First-principles data

At the r2SCAN on r2SCAN+rVV10 geometries level, a Cl atom (in Cl2Zr; bonded to Zr) of the adsorbed product of the step O-H* + O-ZrCl3* → (O)2ZrCl2* + HCl (earlier: ZrCl4 binds at O-H and loses Cl as HCl) on hydroxylated alpha-phase Al2O3 (0001) with 15.3 × 10¹⁴ bridging OH groups per cm² (adsorbate coverage of 0.73 per nm²) (remark: the product may have lower forms) shows a Bader charge on Cl in the ground state of -0.70 e, a Bader atomic charge q(Cl) in the core-hole final state, hole charge counted of 0.06 e and a Bader electrons gained by the adsorbate upon core-hole creation (overestimates the charge transfer) of 0.24.

At the r2SCAN on r2SCAN+rVV10 geometries level, a Cl atom (in Cl3Si; bonded to Si) of reacted SiCl4 (split into Cl3Si (on Ru) and Cl (on Ru)) on bare Ru(0001) (coverage 0.99 per nm²) (remark: other products may be lower) shows a Bader charge on Cl in the ground state of -0.73 e, a Bader atomic charge q(Cl) in the core-hole final state, hole charge counted of -0.05 e and a Bader electrons gained by the adsorbate upon core-hole creation (overestimates the charge transfer) of 0.73.